{"compound": "reaction Mo((CH3)3CN)2(N(CH3)2)2* → Mo((CH3)3CN)2(CH3NCH2)(N(CH3)2)* + H* on Mo(110) precovered with 9.1 CO per nm²", "system": "surface cell area 1.75 nm²", "method": "optB88-vdW//rev-vdW-DF2", "remark": "the same calculation in rev-vdW-DF2 missed its lab check on clean surfaces' barriers; it binds differently on the clean surface", "difference in gas-referenced transition-state energy between the covered and clean surfaces (covered − clean) [eV]": 3.16}
{"compound": "reaction chd* → cyclo[CH2CHCHCHCHCH]* + H* on Ru(0001) precovered with 1.3 dmpd per nm²", "system": "1.59 nm² cell, chd: 1,3-cyclohexadiene, dmpd: 2,4-dimethylpentadienyl", "method": "RPBE//rev-vdW-DF2", "remark": "the clean surface's cell may differ in width", "difference in gas-referenced transition-state energy between the covered and clean surfaces (covered − clean) [eV]": 0.62}
{"compound": "the reaction Ir(acac)(CO)2* → Ir(CO)2* + acac* on Ir(111) precovered with 5.6 CO per nm²", "system": "1.61 nm² cell, acac: acetylacetonate", "method": "r2SCAN+rVV10//rev-vdW-DF2", "remark": "the same calculation in rev-vdW-DF2 missed its lab check on clean surfaces' barriers; DFT didn't follow the whole path; it binds differently on the clean surface", "difference in gas-referenced transition-state energy between the covered and clean surfaces (covered − clean) [eV]": 0.67}
{"compound": "elementary step *N2H4 → *NH2NH + *H on Rh(211) in the presence of 1.7 adsorbed MeCp per nm²", "system": "surface cell area 1.78 nm²", "method": "r2SCAN+rVV10//rev-vdW-DF2", "remark": "the same calculation in rev-vdW-DF2 missed its lab check on clean surfaces' barriers; the layer has a lower arrangement that the search missed; the slab's lower magnetic state isn't used; the clean surface's cell may differ in width", "difference in gas-referenced transition-state energy between the covered and clean surfaces (covered − clean) [eV]": 0.23}